Simulation summary

r2SCAN+rVV10 run on HoPSeS3 (space group P-1) finished: hole density of states mass = 4.2 m_e, effective density of valence states at 300 K = 2.2e+20 per cm³, distance to the next valence band = 0.30 eV
r2SCAN+rVV10 run on C6H4N6 (space group P21/c) finished: mean Bader basin volume (C) = 10.2 Å³, mean Bader basin volume (H) = 6.4 Å³, mean Bader basin volume (N) = 13.8 Å³
r²SCAN run on NbURbO6 (space group Imma) finished: mean Bader basin volume (Rb) = 31.4 Å³, mean Bader basin volume (U) = 14.2 Å³, mean Bader basin volume (Nb) = 8.9 Å³, mean Bader basin volume (O) = 16.6 Å³
r²SCAN run on Ru4Ta3Ti (space group Pmmm) finished: mean Bader basin volume (Ti) = 9.2 Å³, mean Bader basin volume (Ta) = 13.5 Å³, mean Bader basin volume (Ru) = 18.4 Å³